According to optB88-vdW//rev-vdW-DF2, the reaction IrCl(CO)3* + B* → Ir(CO)3* + BCl* on Ir(111) precovered with 21.3 B per nm² (1.03 nm² cell) (remark: the same calculation in rev-vdW-DF2 missed its lab check on clean surfaces' barriers; the search may have missed a lower arrangement of the layer) has a change in apparent activation energy relative to the clean surface, both measured from the gas phase of 1.69 eV.

According to transition-state theory on rev-vdW-DF2//r2SCAN+rVV10, the reaction Cl* + H* → HCl(g) (recombinative desorption) at the two atoms of the upper terrace's last dimer (Ge-Cl and Ge-H) on otherwise clean Si(001)-2×1 with rebonded SB steps (4.73 nm² cell) (remark: r2SCAN+rVV10 missed its lab check on barriers; a structure isn't fully relaxed; the products lie above the transition state; the saddle may be that of another motion; the steps were kept buckled, though a level form with spins is lower in some methods) has a log10(k/s⁻¹) at 400 °C of 3.0, a log10(k/s⁻¹) at 600 °C of 5.7, a log10(k/s⁻¹) at 800 °C of 7.4 and a log10(k/s⁻¹) at 1000 °C of 8.5.